| crystal | case | theory | remark | result |
|---|---|---|---|---|
| reaction Ti(CH3)2Cp2* → Ti(CH3)2(Cp)* + (Cp)* on Si-terminated C54-TiSi2(111) precovered with 5.5 I per nm² | A = 1.82 nm² | RPBE//rev-vdW-DF2 | DFT didn't follow the whole path; it binds differently on the clean surface | ΔEa,app (covered − clean), with gas-phase reference states 0.59 eV |
| the reaction CH3CH2OH* → CH3CH2O* + H* on Ru(0001) precovered with 9.8 O per nm² | 1.02 nm² cell | RPBE//rev-vdW-DF2 | any barrier to entering the layer is left out | ETS − E(gas-phase reactant) 1.03 eV |
| titanium diffusion in the Ir lattice | - | RPBE | the same calculation in r2SCAN missed its lab check | migration barrier of the Ti_Ir–V_Ir complex 2.66 eV |
| bare CoSi2(111) slab whose topmost trilayer is Si–Co–Si | Cl atom (bonded to Si and Co of the surface; one of 2 alike) of reacted SnCl4 (split into Cl2Sn (on Co and Si) and 2 × Cl (on Co and Si)), θ = 0.91 nm⁻² | RPBE ΔSCF on r2SCAN+rVV10 geometries | not checked against measurements; other products may be lower | BE(Cl 2p3/2) + Φ(adsorbate-free surface) − BE(Cl 2p3/2, Cl bonded to Sn in SnCl4 gas) -2.22 eV |
| reaction Ti(N(CH3)2)2(NH2)(Cp)* → Ti(HN(CH3)2)(N(CH3)2)Cp(NH)* on N/Ti-terminated TiN(100) | - | harmonic transition-state theory on r2SCAN+rVV10//rev-vdW-DF2 | the same calculation in rev-vdW-DF2 missed its lab check on barriers; further bonds break past the saddle | log10(kf/s⁻¹) at 200 °C -5.3; log10(kf/s⁻¹) at 300 °C -2.2; log10(kf/s⁻¹) at 400 °C 0.0; log10 kr (s⁻¹) for the reverse reaction at 300 °C 2.2 |
| the second intermediate in the aqueous oxidation of the Si-H bond of SiH(NH2)2-H (a cluster model of hydrogen-rich nitride or polysilazane) by HO2⁻ | 3 further explicit waters, etchant at 1 mol/L, multistep oxidation; at this point: adduct | ωB97M-V/SMD//B3LYP-D4 | - | Wiberg index of the scissile Si–H bond to the leaving group 0.84; IAO net charge q(Si) of the central atom 1.28 e; IAO charge on the leaving H -0.24 e; WBI of the newly formed Si–O bond 0.64 |
| amorphous oxide of In and Zn in the atomic ratio 5:1 | In atom (bonded to 6 O; 3.04 Å from the defect) at interstitial H (charge +1; as a hydroxyl; nearest metals Zn at 2.4 Å, In at 2.6 Å, In at 2.7 Å, In at 3.0 Å and In at 3.1 Å) | r²SCAN | such values missed their lab check, which had only other elements; a learned potential made the glass | ¹¹⁵In nuclear quadrupole coupling constant (C_Q) 138 MHz; EFG asymmetry parameter η 0.55 |
| 4H-SiC | C-on-Si antisite defect adjacent to a Si-site vacancy (C_{Si}–V_{Si}), h and k Si sites, moment 0 μB for q = 0 and 1 μB for q = -1, metastable structure for q = -1 | HSE | the spin is unsure; may be a broken-symmetry spin state | mass-weighted displacement ΔQ between charge states 0 and -1 0.83 amu^½ Å; ΔR_max between charge states 0 and -1 0.13 Å |